Crystal & System & Method & Remark & Result \\
\hline
C_ad on the Al/Ru-terminated (110) facet of RuAl & - & optB88-vdW//rev-vdW-DF2 & the same calculation in rev-vdW-DF2 missed its lab check & ΔE$_f$ [CH$_4$(g)/H$_2$(g) reference] 1.30 eV \\
interstitial O in the HfO$_2$/Si(001) interface region & 0.9 Å into the Si from interface 2, the lower (001) face of Si against HfO2, bonded to 2 Si at charge 0, bonded to 2 Si at charge -2, Fermi level at the VBM of Si, against O2 molecules & HISS & one site in one model; the defect moves or rebonds away from this site; not checked against measurements & formation energy (q = -2) -0.12 eV \\
near-interfacial O_i defect in the Al$_2$O$_3$-on-4H-SiC(0001) structure & 4.6 Å into the amorphous Al2O3 from interface 2, the C face, (000-1), of 4H-SiC against Al2O3, bonded to 3 Al at charge -2, Fermi level at the VBM of 4H-SiC, against O2 molecules & HISS & one site in one model; not checked against measurements & formation energy (q = -2) 0.61 eV \\
SiI2OCH(CH2N(CH3)2)(CH3) adsorbed on Ni/Si-terminated NiSi(111) precovered with 10.4 O per nm² & surface cell area 1.54 nm² & optB88-vdW//rev-vdW-DF2 & the same calculation in rev-vdW-DF2 missed its lab check on clean surfaces; the surface itself rearranges; the layer rearranges into a lower form than its reference; an adsorbed state may be short-lived; may include a further rebuilding of the surface & formation energy (against CH4(g), NH3(g), H2O(g), SiH4(g), HI(g) and H2(g)) 0.57 eV; ΔΔE_ads vs. clean surface (positive = weaker binding) 0.74 eV \\